Simulation summary

gas-phase dissociative ionization e⁻ + BH2(OEt) → BH(OEt)⁺ + H + 2 e⁻ | CCSD(T)//ωB97X-D3(BJ) (remark: not checked against measurements) | thermochemical threshold at 0 K 10.58 eV
gaseous ZnCpCl⁺, doublet, rearranged, cation of: chloro(cyclopentadienyl)zinc | ωB97X-D3(BJ) | Hirshfeld atomic charge of Zn 0.64 e | Hirshfeld atomic charge of Cl -0.21 e | Zn Hirshfeld spin population 0.01 | Cl Hirshfeld spin population 0.00
reaction Al(CH3)(Cp)* → Al(CH3)* + (Cp)* on Al-terminated Al3Ta(110) | optB88-vdW//rev-vdW-DF2 (remark: this method puts whole depositions too far uphill) | reaction energy for separately adsorbed reactants and products 0.11 eV
ZrO2, polar orthorhombic phase (Pca21), (111) thin film, +1% biaxial misfit strain, collective polarization reversal passing through the tetragonal structure | r²SCAN+rVV10 | V‡ per cation site 34.21 Å³ | calculated bandgap (at the transition state) 4.65 eV
bare (100) face of TiN, bis(ethylcyclopentadienyl)ruthenium adsorbed on a full inhibitor layer of hexamethyldisilazane (bound by SiMe3(NHSiMe3) → Si2C6H18N* + ½ H2; 1.7 per nm²), supercell area of 1.78 nm² | transition-state theory on r²SCAN+rVV10 (remark: not checked against measurements; its electronic state is in doubt; with estimated vibrations) | Arrhenius activation energy of molecular desorption at 250 °C 0.93 eV | log10 of the prefactor of molecular desorption in s⁻¹ at 250 °C 18.2 | log10 k_des (k_des in s⁻¹) for desorption of the intact molecule at 150 °C 7.1 | log10 k_des (k_des in s⁻¹) for desorption of the intact molecule at 250 °C 9.2 | log10 k_des (k_des in s⁻¹) for desorption of the intact molecule at 350 °C 10.7
clean (0001) surface of Ru, reaction Ru(EtCp)2 → C14H17Ru* + H* (dissociative adsorption), surface supercell of 1.01 nm² | r²SCAN+rVV10 | ZPE(adsorbed state before reaction) − ZPE(separated reactants) -0.01 eV | ZPE contribution to the overall reaction energy, from the separated reactants to the product -0.19 eV
MgO with a hydroxylated (111) face carrying bridging OH at an areal density of 13.1 nm⁻², Mg atom (bonded to 3 O of the surface) of the adsorbed product of the step O-H* + O-Mg(C5H5)* → (O)2Mg* + CpH (earlier: MgCp2 binds at O-H and loses Cp as CpH), coverage 1.09 × 10¹⁴ cm⁻² | r²SCAN+rVV10 (remark: the product may have lower forms) | shortest Mg(adsorbate)–O(surface) bond length 1.85 Å | d_max(Mg–O) to the surface 1.95 Å | height above the topmost non-hydrogen atom of the adsorbate-free surface 1.0 Å
gas-phase dissociative ionization e⁻ + Ru(C2Me2)(CO)3 → Ru(C2Me2)(CO)2⁺ (rearranged) + CO + 2 e⁻, C2Me2: 2-butyne | B2GP-PLYP-D3(BJ)//ωB97X-D3(BJ) (remark: not checked against measurements) | thermochemical threshold at 0 K 9.10 eV